Q: What does r2SCAN meta-GGA give for Cs1 Sc3 Te4 (No. 166)?
A: The magnetic moment is 0.00 μB per atom.